Relaxed structures from a DFT study of an N vacancy near the interface of SiO2 on the polar faces of Al0.25Ga0.75N

They can include metastable forms and reference structures, such as a clean host or a free molecule. Learned potentials proposed many of the starting structures, and made any amorphous part.

A periodic cell (Al40Ga118H12N149O146Si66, net moment 1 μB), relaxed in HSE06:
531
Lattice="11.0371 11.4701 0 -11.9201 11.4701 0 0.8757 -0.6175 24.9292" pbc="T T T"
N -2.986 7.185 0.49
N -9.178 8.837 0.451
N 2.309 8.825 0.49
N -3.475 18.677 0.491
N 4.605 10.982 0.628
N -6.859 11.071 0.598
N -2.08 4.155 0.685
N 3.328 5.775 0.714
N 0.16 6.449 0.716
N -6.057 7.93 0.693
N -2.525 15.651 0.694
N 5.796 16.346 0.739
N 2.851 17.178 0.726
N -0.286 17.921 0.712
N -0.722 9.568 0.847
N -5.691 16.395 0.757
N -1.17 21.04 0.846
N -1.105 1.139 0.934
N 1.044 3.409 0.851
N -3.697 10.33 0.853
N 7.785 10.315 0.863
N -10.041 11.889 0.878
N 1.435 11.878 0.876
N -1.553 12.619 0.933
N -4.702 13.393 0.875
N 6.772 13.353 0.86
N 0.589 14.865 0.855
O 5.451 7.941 1.038
N 3.689 14.14 0.953
N -7.787 14.181 0.956
Ga -3.457 5.406 1.243
Ga -1.188 7.717 1.238
Ga -7.383 9.302 1.218
Ga -1.634 19.188 1.231
Ga -0.331 4.701 1.342
Ga 1.914 7.036 1.293
Ga -4.262 8.517 1.309
Ga 4.075 9.279 1.282
Al -10.427 10.067 1.285
Al 1.053 10.062 1.294
Ga 6.318 11.535 1.329
Ga -8.177 12.331 1.319
Ga 3.31 12.284 1.313
Ga -0.766 16.173 1.347
Ga -3.899 16.895 1.263
Ga 1.481 18.499 1.271
Ga 2.801 4.008 1.41
Al 5.035 6.213 1.402
Ga 7.253 8.528 1.378
Al -1.991 10.864 1.434
Al 9.486 10.864 1.446
Ga -5.129 11.568 1.354
Ga -2.911 13.878 1.411
Ga 8.556 13.859 1.401
Ga 2.35 15.429 1.429
Al 4.58 17.633 1.372
Al 0.595 1.667 1.462
Al 0.152 13.124 1.46
Ga 5.462 14.626 1.499
Ga -6.014 14.663 1.506
N -3.447 5.453 3.235
N -1.208 7.724 3.215
N -7.372 9.231 3.219
N 1.098 9.982 3.212
N -1.647 19.194 3.211
N 0.661 21.456 3.201
N 0.627 1.653 3.323
N 2.808 4.01 3.35
N -0.314 4.694 3.286
N 5.004 6.209 3.307
N 1.967 7.012 3.272
N -4.321 8.489 3.256
N 7.179 8.496 3.307
N 4.092 9.222 3.274
N -2.036 10.8 3.308
N 9.447 10.802 3.316
N -5.147 11.565 3.303
N 6.329 11.557 3.299
N -8.194 12.333 3.289
N 3.282 12.323 3.294
N 0.184 13.117 3.324
N 8.526 13.877 3.345
N -0.751 16.165 3.289
N -3.887 16.929 3.25
N 4.565 17.689 3.274
N 1.531 18.486 3.255
N -2.948 13.883 3.352
N -6.01 14.683 3.416
N 5.464 14.675 3.411
N 2.366 15.468 3.361
Ga 1.032 3.446 3.94
Ga -2.093 4.211 3.919
Al 3.262 5.752 3.922
Ga 0.158 6.484 3.88
Ga -2.97 7.224 3.891
Al -6.056 7.99 3.861
Al 5.425 7.987 3.871
Al 2.374 8.758 3.907
Ga -0.701 9.505 3.863
Ga -3.82 10.279 3.911
Ga 7.661 10.291 3.932
Ga -6.906 11.025 3.916
Ga 4.572 11.021 3.926
Ga -9.971 11.804 3.873
Ga 1.508 11.799 3.879
Ga -1.597 12.599 3.926
Ga 9.882 12.603 3.925
Ga -7.8 14.136 3.942
Ga 3.678 14.122 3.946
Ga 0.589 14.909 3.946
Ga -2.53 15.686 3.928
Al -5.601 16.449 3.934
Al 5.877 16.445 3.915
Al 2.822 17.22 3.905
Ga -0.275 17.956 3.874
Ga -3.398 18.695 3.916
Al 1.943 20.232 3.881
Ga -1.138 20.975 3.862
Ga -4.711 13.349 3.968
Ga 6.763 13.339 3.963
N 3.231 5.758 5.822
N -2.959 7.248 5.844
N -6.064 8.028 5.773
N 5.418 8.026 5.788
N 2.396 8.739 5.828
N -0.708 9.515 5.811
N -9.982 11.813 5.819
N 1.494 11.812 5.825
N -5.592 16.444 5.826
N 5.883 16.445 5.811
N 2.792 17.228 5.809
N -0.254 17.925 5.848
N 1.963 20.211 5.808
N -1.145 20.985 5.809
N 0.996 3.449 5.872
N -2.04 4.216 5.867
N 0.182 6.454 5.853
N -3.857 10.311 5.869
N 7.625 10.316 5.885
N -6.881 11.011 5.881
N 4.598 11.011 5.893
N -1.603 12.585 5.861
N 9.878 12.588 5.86
N -4.73 13.312 5.903
N 6.748 13.312 5.901
N -7.807 14.124 5.882
N 3.671 14.121 5.886
N 0.553 14.917 5.876
N -2.478 15.688 5.873
N -3.392 18.717 5.862
Al -0.298 4.698 6.447
Al 1.923 6.982 6.428
Al -7.335 9.256 6.444
Al 4.143 9.255 6.449
Ga -2.05 10.784 6.443
Ga 9.434 10.786 6.445
Al 1.488 18.454 6.417
Ga 0.615 21.505 6.448
Ga 0.616 1.627 6.463
Ga 2.779 3.961 6.455
Ga -3.402 5.466 6.511
Ga 5.012 6.25 6.503
Ga -1.18 7.746 6.456
Ga -4.306 8.509 6.49
Ga 7.175 8.51 6.497
Ga 1.05 10.035 6.455
Al -5.156 11.559 6.479
Al 6.322 11.562 6.486
Ga -8.221 12.315 6.471
Ga 3.256 12.313 6.478
Ga 0.173 13.095 6.467
Ga -2.939 13.87 6.453
Ga 8.538 13.87 6.451
Ga -6.024 14.659 6.487
Ga 5.454 14.659 6.483
Ga 2.339 15.431 6.452
Al -0.736 16.169 6.45
Ga -3.839 16.935 6.522
Ga 4.57 17.719 6.495
Ga -1.612 19.217 6.461
N -0.297 4.667 8.331
N 1.928 6.96 8.331
N -0.736 16.138 8.334
N 1.49 18.432 8.321
N 0.65 1.579 8.407
N 2.81 3.919 8.388
N -1.205 7.771 8.402
N -7.299 9.231 8.358
N 4.178 9.232 8.364
N -10.411 10.094 8.413
N 1.063 10.095 8.42
N -2.042 10.768 8.38
N 9.441 10.769 8.38
N -5.161 11.578 8.375
N 6.318 11.581 8.381
N -8.247 12.356 8.428
N 3.229 12.356 8.434
N 0.206 13.05 8.411
N -2.943 13.856 8.372
N 8.535 13.856 8.37
N -6.055 14.698 8.441
N 5.423 14.7 8.438
N 2.369 15.391 8.388
N -1.641 19.242 8.406
N -3.445 5.445 8.463
N 5.062 6.246 8.497
N -4.346 8.482 8.456
N 7.136 8.483 8.462
N -3.884 16.914 8.472
N 4.62 17.717 8.49
Ga 0.113 6.462 8.932
Ga 2.381 8.763 8.908
Al -7.803 14.147 8.935
Al 3.675 14.148 8.937
Ga -0.322 17.933 8.933
Ga 1.942 20.232 8.906
Ga 1.032 3.392 9.027
Ga -2.065 4.166 9.01
Ga 3.279 5.683 9.026
Ga -3.822 10.283 8.995
Ga 7.659 10.284 8.993
Ga -6.917 11.04 9.017
Ga 4.561 11.041 9.018
Al -9.965 11.841 9.033
Al 1.511 11.84 9.037
Ga -1.612 12.572 8.965
Ga 9.868 12.574 8.963
Ga -4.712 13.38 9.017
Ga 6.765 13.382 9.017
Ga 0.592 14.862 9.03
Ga -2.503 15.635 9.014
Ga 2.837 17.155 9.025
Ga -2.968 7.24 9.098
Al -6.056 8.007 9.146
Al 5.423 8.008 9.147
Ga -0.705 9.537 9.069
Al -5.599 16.422 9.135
Al 5.878 16.422 9.132
Ga -3.405 18.71 9.101
Ga -1.143 21.009 9.067
N 2.359 8.689 10.845
N -7.834 14.193 10.772
N 3.645 14.194 10.775
N 1.918 20.159 10.843
N -2.046 4.105 10.921
N 0.153 6.487 10.855
N -3.786 10.291 10.913
N 7.695 10.292 10.909
N -1.622 12.585 10.868
N 9.859 12.587 10.866
N -2.485 15.573 10.924
N -0.284 17.957 10.856
N 0.992 3.31 10.971
N 3.204 5.723 11.01
N -2.946 7.241 11.039
N -6.949 11.019 11.007
N 4.53 11.021 11.009
N -9.931 11.855 10.986
N 1.545 11.855 10.989
N -4.666 13.383 10.966
N 6.813 13.385 10.966
N 0.551 14.778 10.976
N 2.763 17.193 11.011
N -3.383 18.71 11.04
N -6.136 8.075 11.141
N 5.343 8.079 11.138
N -0.655 9.578 11.068
N -5.605 16.4 11.097
N 5.873 16.4 11.094
N -1.095 21.048 11.065
Al 1.875 6.953 11.156
Al 1.436 18.423 11.163
Al 0.548 1.541 11.541
Ga -0.282 4.672 11.514
Ga -10.307 10.048 11.544
Ga -2.048 10.831 11.531
Ga 9.433 10.833 11.527
Ga -5.128 11.581 11.513
Ga 6.352 11.583 11.508
Ga -8.122 12.464 11.476
Ga 3.353 12.464 11.472
Al 0.104 13.009 11.546
Al -2.898 13.838 11.544
Al 8.581 13.839 11.54
Ga -0.721 16.142 11.515
Ga 2.747 3.891 11.64
Ga 1.171 10.047 11.552
Ga -6.099 14.549 11.572
Ga 5.379 14.55 11.577
Ga 2.306 15.361 11.647
Ga -3.318 5.406 11.658
Ga -1.149 7.736 11.73
Ga -4.261 8.541 11.678
Ga 7.221 8.541 11.671
Al -7.537 9.33 11.655
Al 3.941 9.332 11.652
Ga -3.757 16.875 11.66
Ga -1.587 19.207 11.73
Ga 4.973 6.217 11.793
Ga 4.532 17.683 11.8
O -6.84 13.466 13.03
O 4.643 13.478 13.04
O -8.775 9.702 13.114
O 2.694 9.717 13.107
O 0.243 0.956 13.158
H 2.8 3.778 13.164
H -0.941 7.848 13.249
O -0.208 12.415 13.16
O -2.603 13.605 13.235
O 8.878 13.607 13.23
H 2.359 15.255 13.172
O -0.535 16.616 13.25
H -1.374 19.32 13.248
O -0.098 5.14 13.25
O -4.987 11.397 13.282
O 6.504 11.397 13.276
O -2.782 5.257 13.374
O -3.952 8.921 13.444
O 7.544 8.918 13.434
O -3.22 16.716 13.375
O 4.976 6.062 13.622
O 4.535 17.501 13.629
O -2.399 11.044 13.719
O 9.095 11.044 13.701
Si -1.621 12.552 13.941
Si 9.864 12.557 13.933
Si -3.981 10.412 14.03
Si 7.515 10.41 14.014
Si -1.395 5.234 14.184
Si -1.833 16.702 14.185
Si -6.712 13.74 14.64
O 3.272 7.694 14.669
Si -8.464 9.253 14.695
Si 3.017 9.276 14.687
Si 4.776 13.744 14.65
O 2.848 19.146 14.663
O -5.54 14.88 14.785
O 5.949 14.884 14.795
O -7.091 10.037 14.944
O 4.407 10.042 14.905
Si 4.141 6.353 14.966
Si 3.713 17.807 14.98
O -8.186 14.176 15.145
O -1.311 3.998 15.217
O 3.004 5.217 15.228
O -1.381 6.543 15.174
O 3.307 14.174 15.176
O -1.737 15.469 15.22
O -1.829 18.013 15.172
O 2.577 16.677 15.276
O -0.843 1.454 15.469
O 6.949 10.475 15.538
O -1.281 12.926 15.474
O -4.554 10.478 15.553
O -6.308 12.481 15.555
O 5.189 12.478 15.551
O 1.161 3.226 15.676
O 0.731 14.689 15.706
Si 2.692 3.741 15.812
O -9.595 9.508 15.825
O 1.9 9.563 15.823
Si 5.403 10.909 15.833
O -3.714 5.577 15.909
Si -6.098 10.916 15.862
Si 2.263 15.2 15.858
O -4.166 17.045 15.898
Si -0.403 2.943 15.998
Si -0.838 14.412 16.008
Si -4.794 15.532 16.075
Si 6.694 15.535 16.085
O -6.412 6.555 16.345
O 5.051 6.555 16.334
Si -2.519 6.656 16.297
Si -2.972 18.122 16.29
O 8.637 8.246 16.532
O -2.821 8.253 16.537
O -0.543 9.65 16.656
O -3.773 14.472 16.738
O 7.712 14.472 16.749
O -0.991 21.083 16.665
Si 0.985 9.401 17.169
O -5.982 15.724 17.163
O 5.506 15.723 17.173
Si 0.535 20.818 17.175
O 4.946 10.541 17.329
O 2.974 3.79 17.38
Si -1.989 9.384 17.361
Si 9.476 9.368 17.361
O -6.564 10.58 17.364
O 2.531 15.237 17.431
O -0.84 3.038 17.567
O -2.86 10.727 17.64
O 8.622 10.723 17.638
O -1.291 14.509 17.572
Si 5.594 5.75 17.668
O -1.998 6.165 17.749
Si 5.163 17.219 17.681
O -2.452 17.631 17.743
O 1.103 7.948 17.926
O 0.644 19.365 17.939
Si -2.39 2.953 18.08
Si -2.844 14.424 18.074
O -10.032 10.498 18.238
O 1.445 10.547 18.24
O -4.543 6.263 18.506
O 6.922 6.266 18.496
Si 3.13 4.605 18.741
O 4.391 5.626 18.728
O 3.961 17.091 18.742
Si 2.718 16.049 18.793
Si -3.031 5.765 18.931
O -1.575 8.915 18.859
Si -6.531 11.009 18.92
Si 4.954 11 18.874
O -3.04 13.048 18.872
O 8.454 13.044 18.875
Si -3.487 17.235 18.923
O -2.049 20.361 18.861
O 1.831 5.541 18.97
Si -3.435 11.497 18.968
Si 8.045 11.496 18.964
O 4.059 12.342 19.042
O 1.413 16.977 19.046
O -2.87 4.154 19.073
O -7.41 12.36 19.131
O -3.331 15.623 19.066
O -5.004 11.379 19.198
O 6.472 11.388 19.184
Si 1.397 7.065 19.281
Si 0.949 18.504 19.311
O 3.384 3.422 19.797
O -7.026 9.728 19.805
O 4.456 9.724 19.765
Si -10.228 11.078 19.751
Si 1.266 11.098 19.767
O 3.029 14.869 19.847
O 2.106 1.158 19.939
O 2.632 7.791 20.03
O 1.717 12.632 19.994
O 2.168 19.271 20.041
Si -8.339 13.317 20.071
Si 3.218 13.281 20.082
Si -1.498 9.847 20.191
Si 9.962 9.829 20.186
O -0.267 10.882 20.188
O 11.197 10.856 20.169
O -2.551 6.492 20.287
O 0.116 6.893 20.278
O -2.794 10.787 20.276
O 8.67 10.775 20.274
O -3.014 17.956 20.285
O -0.343 18.335 20.302
Si -8.207 9.101 20.728
Si 3.286 9.104 20.702
O 2.148 10.236 20.809
O -9.333 10.257 20.812
Si -1.277 7.129 21.058
Si -1.742 18.586 21.071
O -1.41 8.722 21.326
O -1.866 20.182 21.327
O 4.038 13.215 21.462
O -7.615 13.366 21.509
O -6.1 11.268 22.111
O 3.703 8.668 22.228
O 5.348 11.021 22.178
O -7.836 8.671 22.257
O -1.372 6.475 22.57
Si 4.887 12.482 22.62
Si -6.692 12.663 22.606
O -1.883 17.956 22.587
Si 6.056 7.437 22.908
O 5.401 4.392 23.151
O 1.613 7.314 23.249
O -5.342 8.646 23.186
O 0.013 4.293 23.302
O 6.056 13.344 23.343
O 4.911 15.614 23.259
O -0.457 15.789 23.285
O 1.121 18.787 23.255
O -1.26 1.928 23.376
O -2.698 4.093 23.384
O 2.807 4.768 23.362
O -4.066 6.273 23.397
O 7.291 6.369 23.407
Ga 6.001 9.898 23.447
O -1.715 13.429 23.394
O -5.554 13.51 23.39
O -3.153 15.642 23.416
O 2.323 16.174 23.352
O 1.549 0.874 23.514
O 8.642 8.357 23.535
Ga -5.462 10.386 23.539
O 1.119 12.315 23.511
O 4.261 18.057 23.538
O 4.652 6.791 23.571
O -2.74 8.351 23.572
Si 2.776 8.352 23.573
O -1.147 10.377 23.638
O 10.281 10.376 23.628
O 7.624 10.778 23.597
O -3.72 10.923 23.596
Si 2.259 19.855 23.564
Ga 1.216 5.581 23.692
Si -2.517 6.766 23.68
O 2.084 9.839 23.687
O -9.475 9.865 23.692
O -7.793 12.123 23.744
O 3.706 12.115 23.745
Ga 6.584 15.124 23.711
Ga -4.927 15.273 23.733
Ga 0.765 17.047 23.689
Si -3.054 18.24 23.681
Si -1.263 3.47 23.797
Si 4.248 5.211 23.844
Si -5.32 7.236 23.846
Si -1.722 14.975 23.808
Ga -0.196 0.599 23.888
Ga -0.636 12.091 23.882
Si 3.778 16.529 23.855
Si -2.613 9.873 24.016
Si 8.829 9.857 24.025
Si 2.302 11.398 24.045
Si -9.202 11.416 24.051
H 1.94 2.767 24.757
H 0.109 9.046 24.756
H -3.858 12.748 24.781
H 7.575 12.707 24.766
H 1.497 14.23 24.761
H -0.345 20.519 24.757
H -6.795 13.591 24.873
H 4.638 13.556 24.868
